Computed values

Q: What does r2SCAN+rVV10 give for a two-dimensional (2D) nanosheet of Pb4O2SBr2 [C2/m, monoclinic] (1-layer)?
A: The cleavage energy E_cl is 0.47 J m-2.

Task: estimate the rVV10 result for a two-dimensional (2D) nanosheet of molybdenum ditelluride [P63mc, hexagonal] (3L).
Answer: cleavage energy E_cl 0.45 J m-2

Task: estimate the r2SCAN+D3(BJ) result for a two-dimensional (2D) nanosheet of Zr3TaS8 [R-3m, rhombohedral] (2L).
Answer: cleavage energy E_cl 0.37 J m-2

Q: What does rev-vdW-DF2 give for a two-dimensional (2D) nanosheet of LiO2Cl [P42/ncm, tetragonal] (2L)?
A: The cleavage energy E_cl is 0.29 J m-2.

Q: What does HSE06+D3 give for a sheet of ZrTiS4 [P2/m] (1 layer)?
A: The cleavage energy E_cl is 0.26 J m-2.

Q: What does r2SCAN+D4 give for a two-dimensional (2D) nanosheet of BiInSb2Se6 [Cm, monoclinic] (2L)?
A: The cleavage energy E_cl is 0.26 J m-2.

Q: What does LDA give for a sheet of LaAt3 [Cmcm] (1 layer)?
A: The cleavage energy E_cl is 0.13 J m-2.

Q: What does r2SCAN+D4 give for a two-dimensional (2D) nanosheet of CdZn2Se3 [P21/m, monoclinic] (1-layer)?
A: The cleavage energy E_cl is 0.29 J m-2.